Task: estimate the r²SCAN result for an O dopant on a F site (site 1 of 2) in WHg2TlF6 (No. 71) (substitution level 1/18).
Answer: electronic density of states near the Fermi level (within about 0.4 eV) 0.642 states/eV per atom

Q: What does GGA-PBEsol give for P substituting for As (next to 2 As and 8 V) in V5As3 (C2/c) (1 in 12)?
A: The electronic density of states near the Fermi level (within about 0.4 eV) is 0.774 states/eV per atom.